{"compound": "AlRhCo₂", "space_group": "Pmmm", "method": "PBEsol", "density of states within about 0.2 eV of the Fermi energy [states/eV per atom]": 1.420, "avg. Fermi velocity v_F [10⁵ m/s]": 2.169, "spin polarization ratio near the Fermi energy [%]": -27.15, "maximum local spin moment [μB]": 1.043}
{"compound": "MgCdZnS₃", "space_group": "P3m1", "system": "mercury-for-cadmium substitution (site 2 of 2), 1 in 6", "method": "PBE", "unit-cell parameter a [angstrom]": 4.017, "cell parameter along the c axis [angstrom]": 19.78, "average of the 4 shortest interatomic distances from the doping site [angstrom]": 2.559, "change in cell volume per atom [%]": 0.234}
{"compound": "YScTa₂O₈", "space_group": "P2", "method": "PBEsol", "V/N [Å3/atom]": 12.1}
{"compound": "K₃CO₃F", "space_group": "R3̄c", "system": "neutral missing fluorine atom, 32-atom cell, from the pure elements", "method": "PBE", "ΔE_f [eV]": 6.39}
{"compound": "ZnTa₂O₆", "space_group": "C2", "method": "HSE06@PBE", "calculated bandgap [eV]": 5.82, "lab value": "ZnTa2O6 (Pbcn): band gap = 4.36 eV"}
{"compound": "CdZnSb4", "space_group": "F222", "system": "(110) surface, 6.9 Å film", "method": "LDA", "remark": "doubtful: it includes the strain energy of another functional's geometry", "surface energy [J/m^2]": 0.61}
{"compound": "NaMoO₂", "space_group": "R3̄m", "system": "(112̄0)-oriented surface, 5.6 Å film", "method": "r2SCAN", "mean distance to the closest neighbouring atom [angstrom]": 2.047, "film thickness (nucleus to nucleus) [angstrom]": 4.963, "closest atom–atom distance [angstrom]": 1.953}
{"compound": "PbSi₄C₅", "space_group": "R3m", "system": "nitrogen-for-carbon substitution (site 3 of 5), 1 in 15", "method": "LDA", "remark": "doubtful", "total spin magnetic moment of the cell [μB]": 0.000, "maximum local spin moment [μB]": 0.000}
{"compound": "Cd₈Zn₄Se₅S₃Te₄", "space_group": "P1", "system": "gold-for-cadmium substitution (site 5 of 8), 12.5% Au", "method": "PBEsol", "unit-cell parameter a [angstrom]": 8.051, "length of lattice vector b [angstrom]": 8.343, "cell parameter along the c axis [angstrom]": 11.05, "average of the 4 shortest interatomic distances from the doping site [angstrom]": 2.619, "change in cell volume per atom [%]": -1.320}
{"compound": "NiSb2", "space_group": "Pnnm", "system": "(010) surface, 12.5 Å film", "method": "r²SCAN+rVV10", "vacuum work function [eV]": 4.71}
{"compound": "orthorhombic SiP", "space_group": "Cmc2₁", "system": "2D form, 2 layers", "method": "rev-vdW-DF2", "remark": "doubtful", "conduction-band effective mass [mₑ]": 1.39}
{"compound": "In₂O₃", "system": "(0001) slab, about 10 Å thick", "method": "LDA", "E_vac − E_CBM [eV]": 5.64}
{"compound": "AlBAs2", "space_group": "R3m", "system": "(11-20) surface, 3.7 Å film", "method": "PBE", "ionization potential (IP) [eV]": 5.50}
{"compound": "ZnSiN2", "space_group": "P3m1", "system": "Al substituting for Zn, 1 in 9", "method": "PBE", "remark": "doubtful", "total spin magnetic moment of the cell [μB]": 0.435, "maximum local spin moment [μB]": 0.013}
{"compound": "HfTaNb₂N₄", "space_group": "P3m1", "system": "(112̄0)-oriented surface, 7.5 Å film", "method": "r2SCAN", "density of states within about 0.2 eV of the Fermi energy [states/eV per atom]": 0.535}
{"compound": "HfSn₄S₁₀", "space_group": "C2/m", "system": "2D form, 1 layer", "method": "PBE+D3(BJ)", "remark": "doubtful: the k-mesh, or the interpolation on it, may be too coarse", "calculated bandgap [eV]": 1.12}
{"compound": "RbCd4As3", "space_group": "R-3m", "method": "LAK", "density of states within about 0.4 eV of the Fermi energy [states/eV per atom]": 0.029}
{"compound": "BiSbSeTe₂", "space_group": "P2₁/m", "system": "2D form, 1 layer", "method": "PBE+D3(BJ)", "cleavage energy E_cl [J/m^2]": 0.43}
{"compound": "ZrCl", "system": "sheet", "method": "WC", "remark": "doubtful", "density of states within about 0.4 eV of the Fermi energy [states/eV per atom]": 0.243}
{"compound": "SnGeSe4", "system": "sheet", "method": "HSE03", "E_vac − E_CBM [eV]": 5.41}
{"compound": "VSSe", "space_group": "P3m1", "method": "PBE+D3(BJ)", "formation energy [eV per atom]": -0.84}
{"compound": "CdS", "space_group": "P6₃mc", "system": "chlorine-for-sulfur substitution (site 2 of 4), 1 in 24", "method": "rev-vdW-DF2", "remark": "doubtful: it includes the strain energy of another functional's geometry", "energy of substitution [eV]": 0.32}
{"compound": "Ga2Al3As5", "space_group": "Cm", "system": "(11-20) surface, 8.0 Å film", "method": "PBEsol", "ionization potential (IP) [eV]": 5.23}
{"compound": "Fe3Co2Pd", "space_group": "Cmmm", "method": "PBE", "unit-cell parameter a [angstrom]": 4.023, "length of lattice vector b [angstrom]": 11.95, "cell parameter along the c axis [angstrom]": 3.105, "mass density [g/cm³]": 8.713, "mean distance to the closest neighbouring atom [angstrom]": 2.481, "closest atom–atom distance [angstrom]": 2.460}
{"compound": "TiGeSi", "space_group": "F222", "system": "(1 1 0)-oriented surface, 4.2 Å film", "method": "PBEsol", "remark": "doubtful", "density of states within about 0.2 eV of the Fermi energy [states/eV per atom]": 0.454}
{"compound": "SrGa₂In₂", "space_group": "Imm2", "system": "(0 1 0)-oriented surface, 4.9 Å film", "method": "PBE", "surface energy [J/m^2]": 0.51}
{"compound": "HfTiNb4Mn2P4", "space_group": "Pm", "method": "MACE-MPA-0 (machine-learned potential)", "formation energy [eV per atom]": -0.83}
{"compound": "ferroelectric LiTaO3", "space_group": "R3c", "system": "(11-20) surface, 7.8 Å film", "method": "PBE", "surface energy [J/m^2]": 1.27}
{"compound": "Pb2SSe", "space_group": "C2/m", "method": "LDA", "polycrystalline shear modulus in the Voigt-Reuss-Hill approximation [GPa]": 32.78, "Young's modulus (Voigt–Reuss–Hill average) [GPa]": 83.63, "isotropic Poisson ratio (VRH)": 0.276, "polycrystalline longitudinal sound velocity [km s⁻¹]": 3.564, "transverse wave speed c_T in a polycrystalline solid [km s⁻¹]": 1.983, "θ_D from the mean sound velocity [K]": 221.4}
{"compound": "LiI", "system": "(110) slab, about 11 Å thick", "method": "PBEsol", "calculated bandgap [eV]": 3.58}
{"compound": "CdI2-type FeBr2", "space_group": "P-3m1", "system": "sheet, 2 layers", "method": "LDA", "cleavage energy E_cl [J/m^2]": 0.22}
{"compound": "ZrTi3N4", "space_group": "C2/m", "method": "PBEsol", "unit-cell parameter a [angstrom]": 10.07, "length of lattice vector b [angstrom]": 3.038, "cell parameter along the c axis [angstrom]": 5.288, "mass density [g/cm³]": 6.062, "mean distance to the closest neighbouring atom [angstrom]": 2.096, "conventional-cell β [°]": 99.97}